{"compound": "Ta2BiInO8", "space_group": "I-4", "method": "r²SCAN", "hole effective mass (harmonic mean over directions) [m0]": 1.691}
{"compound": "NbV2C2", "space_group": "R-3m", "method": "r²SCAN", "ρ_calc [g/cc]": 6.526, "average nearest-neighbour interatomic distance [Å]": 2.060, "cell parameter a [Å]": 3.023, "unit-cell edge length c [Å]": 21.10, "avg. NN distance at the Nb site (6 neighbors) [Å]": 2.234}
{"compound": "YNi2B2", "space_group": "Fddd", "system": "+2% uniaxial strain along [001]", "method": "v2-sregTM", "D(E) averaged from about 0.2 eV below to about 0.2 eV above EF [states/eV per atom]": 0.603}
{"compound": "Y2ScAlO6", "space_group": "R-3", "method": "LDA", "volume per atom [A^3/atom]": 10.9}